Formula; Space group; Functional; ΔE_f [eV/atom]
Ca2Co2SiC; Immm, #71; r²SCAN; -0.32
SmFe4Al8; I4/mmm, #139; r²SCAN; -0.37
Y4Ni2InGe4; C2/m, #12; r²SCAN; -0.86
Mg4Pd15Sn; P4/mmm; r²SCAN; -0.47
Au9Sn; C2/m, #12; r²SCAN; 0.01
Ni5Pt3; P4/mmm; r²SCAN; -0.07
La6Ge2AsS3; C2/m, #12; r2SCAN+rVV10; -1.89
PdAlTe2; R3m, #160; r2SCAN+rVV10; -0.45